Calculations on a free pair of neutral neon and tellurium atoms (lowest state found, φ defined by V(r) = (Z_1Z_2e²/4πε_0r)φ(r)) with scalar-relativistic r²SCAN (remark: not checked against measurements) yield a screening function (3 Å apart) of 2.25e-05 and a screening function (3.25 Å apart) of 5.5e-06.

With HISS, we obtain for Rh on Zn's site in wurtzite ZnO (P63mc) (net spin 1 μB at charge +2 and 2 μB at charge +1) (remark: such values missed their lab check) a vertical emission energy if radiative (electron capture at charge +2) of 1.33 eV and a vertical photoionization energy (hole release from charge +2) of 2.13 eV.

Calculations on the etch step (*O)3Si(CH3) + HF(g) + HF(g) → (*O)2SiF(CH3) + *OH + HF(g) (HF breaking the Si-O back bond, with a second HF as the proton's relay) on amorphous SiO$_{2}$ with 4.1 × 10¹⁴ Si-CH$_{3}$ groups/cm² (surface Si with pre-reaction bonds to O of 1.62, 1.64 and 1.67 Å and to C of 1.85 Å, of which the 1.62 Å one breaks, lateral cell area 1.45 nm²) with HSE06-D3(BJ)//r²SCAN+rVV10 (remark: may include the release of crowding strain; one patch of a glass that a learned potential made; one site of one small amorphous model) yield a theoretical gap of the thin slab with its surface states (after the step, with any gaseous product gone) of 6.53 eV, a highest occupied level of the slab (after the step, with any gaseous product gone, relative to vacuum) of -7.54 eV and a lowest unoccupied level of the slab (after the step, with any gaseous product gone, relative to vacuum) of -1.00 eV.

With HSE, we obtain for a near-interface O vacancy with added NH, for a-Al$_{2}$O$_{3}$ on a-InGaZnO$_{4}$ (1.5 Å from interface 1 on the amorphous InGaZnO$_{4}$ side) (remark: one site in one model; the glass itself may hold the carrier; this method missed its lab check) a transition level above valence band of amorphous InGaZnO4 (+2/0) of 2.03 eV.

Calculations on N on Ge's site next to Si on Ge's site in diamond-cubic Ge (Fd-3m) (at the measured lattice, charge -1) with r²SCAN yield a Bader charge of Ge (mean over 2 atoms 2.6 Å from the defect's centre) of 0.47 e, a Bader charge of Ge (one atom 2.7 Å from the defect's centre) of -0.11 e, a Bader charge of Ge (mean over 2 atoms 3.1 Å from the defect's centre) of -0.07 e, a Bader charge of Ge (one atom 3.2 Å from the defect's centre) of 0.00 e, a Bader charge of Ge (mean over 4 atoms 3.8 Å from the defect's centre) of -0.01 e and a Bader charge of Ge (one atom 4.0 Å from the defect's centre) of -0.01 e.

With scalar-relativistic r²SCAN, we obtain for a free pair of neutral iron and silver atoms (lowest state found, φ defined by V(r) = (Z_1Z_2e²/4πε_0r)φ(r)) (remark: not checked against measurements) a screening function (0.7 Å apart) of 0.0226, a screening function (0.8 Å apart) of 0.0151, a screening function (0.9 Å apart) of 0.0104, a screening function (1 Å apart) of 0.00728, a screening function (1.1 Å apart) of 0.00515 and a screening function (1.2 Å apart) of 0.00361.

Calculations on Ru(c-C(CH$_{2}$)CHCHCHCH)* → Ru* + c-C(CH$_{2}$)CHCHCHCH* on Ru(0001) with harmonic transition-state theory on RPBE//rev-vdW-DF2 (remark: DFT didn't follow the whole path) yield a log10 of the forward rate constant in s⁻¹ (200 °C) of 3.7, a log10 of the forward rate constant in s⁻¹ (300 °C) of 5.3, a log10 of the forward rate constant in s⁻¹ (400 °C) of 6.4 and a log10 of the backward rate constant in s⁻¹ (300 °C, per site at unit coverages) of 4.1.

Calculations on the loss of H⁺ and H$_{2}$O from the neutral complex [MoO$_{2}$(H$_{3}$SiO$_{4}$)$_{2}$(H$_{2}$O)$_{2}$] to form [MoO$_{2}$(H$_{3}$SiO$_{4}$)$_{2}$(OH)]⁻ in water (ligand, in any protonation state: silicate) with ωB97M-V/SMD//B3LYP-D4 with 12 explicit outer waters (remark: this method missed its lab check; the method's mean absolute error on like measurements is 1.6 log units) yield a pKa at 25 °C of 5.6 and a standard Gibbs energy of reaction at 25 °C of 32.0 kJ/mol.

With rev-vdW-DF2, we obtain for Se-site B in free-standing 2H-MoSe$_{2}$ single layer (remark: such values missed their lab check) a transition level above valence band (+1/0) of -0.19 eV, a transition level below conduction band (+1/0) of 1.68 eV, a transition level relative to the vacuum level (+1/0) of -5.72 eV, a transition level above valence band (0/-1) of 0.57 eV, a transition level below conduction band (0/-1) of 0.92 eV and a transition level relative to the vacuum level (0/-1) of -4.96 eV.

With RPBE//rev-vdW-DF2, we obtain for the reaction Zn(C2H5)* → Zn* + C2H5* on W(110) (remark: this method puts whole depositions too far uphill) a reaction energy (each species adsorbed separately) of -0.17 eV.

With harmonic transition-state theory on r²SCAN+rVV10//rev-vdW-DF2, we obtain for the elementary step CN* -> C* + N* on the Cu(111) surface (remark: the same calculation in rev-vdW-DF2 missed its lab check on barriers; the surface itself rearranges; a lower minimum than the products' lies just after the saddle) a log10 of the backward rate constant in s⁻¹ (300 °C, per site at unit coverages) of 8.1.

With r²SCAN + T-matrix, we obtain for the point defect W$_{In}$ in Ga1 In1 O4 Zn1 (R3m) (ordered model, q = +3) (remark: not checked against measurements; the defect's scattering is probably a little low; a weak resonance can come from the cell's size; the change in the bonds probably reaches beyond the atoms calculated; the real, disordered material conducts heat much less well) a resonant phonon-scattering frequency of 1.6 THz.

Calculations on the gas-phase reaction e + W(CO)$_{5}$(PH$_{3}$) → CO⁺ + W(CO)$_{4}$(PH$_{3}$) + 2e with PBE0-D3(BJ)//ωB97X-D3(BJ) (remark: not checked against measurements) yield a thermochemical threshold energy at 0 K of 16.06 eV.

Calculations on one Ru atom on free-standing monolayer 1H-MoSe2 with one Se vacancy in the upper face (where it lands from below) with r²SCAN+rVV10 (remark: this method missed its lab check) yield a height above the sheet's mid-plane of -2.75 Å.

With r²SCAN+rVV10//rev-vdW-DF2, we obtain for an adlayer of WCp on Si-terminated tetragonal WSi2(112) (1.66 nm² surface supercell) (remark: not checked against measurements; the surface itself rearranges; at best metastable in rev-vdW-DF2; a forced packing, past saturation) a mean formation energy per adsorbate (5.4 per nm², against W(s), CH4(g) and H2(g)) of 7.48 eV.

Calculations on a C atom (bonded to 3 H and C; 2.5 Å above the adsorbate-free surface's top heavy atom; one of 2 alike) of intact adsorbed AlEt3 on pristine α-Al$_{2}$O$_{3}$(0001) (at a coverage of 0.73/nm²) with PBEsol ΔSCF on r²SCAN+rVV10 geometries (remark: not checked against measurements; at best metastable, as a reacted form is lower) yield a core-level C 1s binding-energy shift (relative to C bonded to 3 H and C in gaseous AlEt3) of -0.21 eV.

Calculations on dissociation of adsorbed CH$_{4}$ into CH$_{3}$* and H* on Al-terminated θ-CuAl$_{2}$(001) with RPBE//rev-vdW-DF2 (remark: not checked against measurements) yield a reaction energy (each species adsorbed separately) of 0.35 eV.

With ωB97M-V//ωB97X-D3(BJ), we obtain for an intermediate of the gas-phase ligand exchange MoCl4 + Al(N(CH3)2)3 → Mo(N(CH3)2)Cl3 + Al(N(CH3)2)2Cl (spin multiplicity 3, containing both old and new bonds) (remark: not checked against measurements) an enthalpy at 298 K relative to the separated reactants of -209.7 kJ/mol.

Calculations on a free-standing (110) film of 4 cation layers cut from rutile (P42/mnm) TiO2 (2×1 cell, with 4 H2O taken up on each face per 38 Å² cell) with one-shot HSE06 on r²SCAN+rVV10 orbitals and geometries (remark: not checked against measurements; these methods wrongly put other TiO2 phases below rutile) yield an energy relative to the bulk rutile (P42/mnm) phase and free H2O at 0 K of -175.5 meV per cation.

With RPBE//rev-vdW-DF2, we obtain for CH$_{3}$CO on δ-Ni$_{2}$Si(100), Ni-terminated, in the b < a < c axis setting (remark: the same calculation in rev-vdW-DF2 missed its lab check) a formation energy (against CH4(g), H2O(g) and H2(g)) of 2.45 eV.

With ωB97M-V//ωB97X-D3(BJ), we obtain for gaseous WCpH (name: (cyclopentadienyl)hydridotungsten) (remark: the singlet is spin-contaminated, so the true gap is probably about twice this) an electronic energy of the singlet relative to the triplet of 0.10 eV.

Calculations on the gas-phase dissociative electron attachment e⁻ + SiF3(acac) → SiF2(acac) + F⁻ (acac: acetylacetonato) with ωB97M-V//ωB97X-D3(BJ) (remark: not checked against measurements) yield a thermochemical threshold energy at 0 K of 1.74 eV.

Calculations on the reaction Si-H + NH3 → Si-NH2 + H2 of one molecule with one Si-H bond in amorphous hydrogenated silicon nitride (SiN:H) with 20 atomic percent hydrogen (simulation cell Si$_{44}$N$_{62}$H$_{26}$) (at one 1.48 Å bond picked as typical, with the attacked Si bonded to H at 1.48, N at 1.71, N at 1.75 and N at 1.75 Å, and the leaving H to 1 Si, in the product) with r²SCAN+rVV10 (remark: the glass is a bond-switching model) yield a Bader charge of the attacked Si of 3.11 e and a Bader charge of the molecule's N of -1.67 e.

Calculations on an O atom (bonded to 2 Ga and 2 Zn; to 2 Ga and 1 Zn without the defect; 2.70 Å from the defect) at interstitial H (charge -1; as H on metal; nearest metals Zn at 1.6 Å, Zn at 1.8 Å, Ga at 2.8 Å, Ga at 2.9 Å and Ga at 3.1 Å) in amorphous gallium-zinc oxide (1:2 Ga:Zn) with r²SCAN (remark: such values missed their lab check; a learned potential made the glass; usually not the lowest form at this charge) yield a quadrupole coupling C_Q of ¹⁷O of 4.09 MHz and a field-gradient asymmetry η of 0.37.

Calculations on atomic O on the Al/Ni-terminated NiAl(110) surface (1.4 O atoms/nm², most stable site) with rev-vdW-DF2 yield a height of O above the clean surface's top atoms of 1.00 Å, a distance from O to the nearest Al of 1.81 Å, a distance from O to the nearest Ni of 1.99 Å and a Bader charge of O of -1.48 e.

Calculations on a Si dangling bond (backed by one Ge, one O and one Si) near the interface of HfO$_{2}$/SiO$_{2}$ on Si$_{0.75}$Ge$_{0.25}$(001) strained to Si (0.6 Å into the Si0.75Ge0.25 from interface 1, the upper (001) face of Si0.75Ge0.25 against SiO2, total charge 0, reaction: Si• + H2S → Si-SH + H) with HISS (remark: one path at one site in one model; the released atom ends up bonded, not free; an end point may not be fully relaxed; more than one step, with one saddle converged; not checked against measurements) yield a forward barrier of 0.48 eV.

With ωB97M(2)//PBE0-D3(BJ), we obtain for the gas-phase reaction Zn(tBu)Cl → ZnCl + tBu (remark: the same calculation in ωB97M-V missed its lab check) a bond dissociation enthalpy at 298 K of 266.8 kJ/mol.

Calculations on the gas-phase dissociative electron attachment e⁻ + CoF2(NH2) → CoF(NH2) + F⁻ with CCSD(T)//ωB97X-D3(BJ) (remark: not checked against measurements) yield a thermochemical threshold energy at 0 K of 0.20 eV.

With r²SCAN, we obtain for a Zr atom (bonded to 7 O at 1.99 to 2.52 Å; 3.1 Å into the orthorhombic Hf0.5Zr0.5O2 from the electrode's outer plane that the polarization points towards) in a stack of orthorhombic Hf$_{0.5}$Zr$_{0.5}$O$_{2}$ sandwiched between W(001) electrodes with 6.0 additional O atoms/nm² (remark: one small model of the interface; the stack has a lower, rebuilt form) a Bader charge of Zr (ground state) of 2.63 e and a gain of electrons on the atom with a core hole (in the bands within about 1 eV of the Fermi level) of 0.67.

With GGA-PBEsol, we obtain for (La,Nb)-codoped HfO$_{2}$ in the non-polar Pbcn phase, with La on 3.12% and Nb on 3.12% of cation sites (zero pressure, one Hf$_{30}$LaNbO$_{64}$ SQS) (remark: not checked against measurements) a shortest edge of the pseudocubic cell of 4.927 Å, a middle edge of the pseudocubic cell of 5.207 Å and a longest edge of the pseudocubic cell of 5.714 Å.

With r²SCAN+rVV10 on rescaled rev-vdW-DF2 geometries, we obtain for a single W_Al defect in the first atomic layer of RuAl(110) (Al/Ru termination) (remark: the same calculation in rev-vdW-DF2 missed its lab check on pure metals; the slab may have a lower magnetic state) a substitution energy (W taken from solid W, Al returned to solid Al) of 1.08 eV and a segregation energy (from the like site 4.2 Å deep, negative if this site is favored) of 0.79 eV.

With binary-encounter-Bethe (BEB) theory on Hartree-Fock orbitals with an ωB97M-V threshold, we obtain for gaseous YMe (name: methylyttrium) (remark: not checked against measurements; Hartree-Fock's electronic state may differ from DFT's) a total electron-impact ionization cross section at 50 eV of 9.80 Å², a total electron-impact ionization cross section at 70 eV of 9.46 Å², a total electron-impact ionization cross section at 100 eV of 8.62 Å², a total electron-impact ionization cross section at 200 eV of 6.32 Å², a total electron-impact ionization cross section at 500 eV of 3.53 Å² and a total electron-impact ionization cross section at 1000 eV of 2.10 Å².